Simulation summary

Q: What does optB88-vdW give for Sb substituting for Cd (site 2 of 2) in Mg3Cd3Zn2Se8 (P-4) (1 in 6) (remark: doubtful: it includes the strain energy of another functional's geometry)?
A: The substitution energy E$_{sub}$ is 2.58 eV.

Q: What does HSE give for Rh$_{Be}$ in beta-BeO (1 in 16)?
A: The substitution energy E$_{sub}$ is 8.18 eV.

Q: What does GGA-PBEsol give for K$_{Sr}$ (site 2 of 2) in CuSr$_2$Si (R3m, no. 160) (1 in 26)?
A: The substitution energy E$_{sub}$ is 1.04 eV.

Task: estimate the r²SCAN+rVV10 result for Bi substituting for Sn in Sr2Ni4SnAs3 (P-4m2) (1 in 4).
Answer: substitution energy E$_{sub}$ 0.61 eV

Q: What does MS0 give for Pt substituting for Ag in TiMo5IrAg (Pmm2) (1 in 4) (remark: doubtful: it includes the strain energy of another functional's geometry)?
A: The substitution energy E$_{sub}$ is -2.25 eV.

Q: What does LDA give for Cd$_{Al}$ in Al$_3$Au$_7$ (P6$_3$mc, no. 186) (1 in 12) (remark: doubtful: it includes the strain energy of another functional's geometry)?
A: The substitution energy E$_{sub}$ is 0.75 eV.

Q: What does PBEsol+D3 give for Se$_{Te}$ (site 7 of 7) in Hg$_6$MgTe$_7$ (Cm, no. 8) (1 in 21)?
A: The substitution energy E$_{sub}$ is -0.18 eV.

Task: estimate the optB88-vdW result for Sb substituting for Si (site 3 of 5) in Sn6GeSi5 (Pm) (1 in 10) (remark: doubtful: it includes the strain energy of another functional's geometry).
Answer: substitution energy E$_{sub}$ 0.24 eV

Task: estimate the GGA-PBEsol result for Y$_{La}$ (9-fold site) in Ga$_3$NiLa$_4$ (Pmm2, no. 25) (1 in 16).
Answer: substitution energy E$_{sub}$ -0.18 eV

Task: estimate the SCAN+rVV10 result for Te$_{Se}$ (site 1 of 3) in Hg$_2$Cd$_2$SSe$_3$ (Pm, no. 6) (1 in 12) (remark: doubtful: it includes the strain energy of another functional's geometry).
Answer: substitution energy E$_{sub}$ 0.26 eV

Task: estimate the HSE result for Sn$_{P}$ (site 4 of 5) in Al$_2$In$_4$NP$_5$ (Pm, no. 6) (1 in 10) (remark: doubtful: it includes the strain energy of another functional's geometry).
Answer: substitution energy E$_{sub}$ 2.56 eV

Task: estimate the r²SCAN result for In$_{Hg}$ in ordered Cd$_{0.5}$Hg$_{0.5}$Te (P3$_1$21, no. 152) (1 in 9).
Answer: substitution energy E$_{sub}$ 0.23 eV

Task: estimate the BLYP result for Hf substituting for Sc (site 3 of 4) in Sc5Ga3 (C2/m) (1 in 20) (remark: doubtful: it includes the strain energy of another functional's geometry).
Answer: substitution energy E$_{sub}$ 0.34 eV

Task: estimate the MACE-MPA-0 (machine-learned potential) result for Lu$_{Y}$ in AlB2-type YB$_2$ (P6/mmm, no. 191) (1 in 8).
Answer: substitution energy E$_{sub}$ -0.33 eV

Task: estimate the GGA-PBEsol result for F substituting for O (next to 2 Al and 2 Ga) in CuGa3Al2O8 (Imm2) (1 in 16).
Answer: substitution energy E$_{sub}$ 1.15 eV

Q: What does GGA-PBEsol give for As$_{Te}$ (site 1 of 3) in Hg$_6$SeTe$_5$ (P2, no. 3) (1 in 10)?
A: The substitution energy E$_{sub}$ is 0.83 eV.